Rb5PtO2Se (P4/mmm) by r²SCAN+rVV10 => Bader partial charge averaged over Rb sites 0.79 e, Bader partial charge averaged over Pt sites -0.05 e, Bader partial charge averaged over O sites -1.18 e, Bader partial charge averaged over Se sites -1.52 e
tetragonal Sr2CoGe2O7 (#113) by r²SCAN+U => Bader partial charge averaged over Sr sites 1.67 e, Bader partial charge averaged over Co sites 1.36 e, Bader partial charge averaged over Ge sites 2.39 e, Bader partial charge averaged over O sites -1.35 e
monoclinic Cr2SnGeO8 (#12) by r²SCAN+U => Bader partial charge averaged over Cr sites 2.11 e, Bader partial charge averaged over Sn sites 2.63 e, Bader partial charge averaged over Ge sites 2.57 e, Bader partial charge averaged over O sites -1.18 e
Tc2Al (I4/mmm) by DFT (r2SCAN) => Bader partial charge averaged over Tc sites -0.89 e, Bader partial charge averaged over Al sites 1.77 e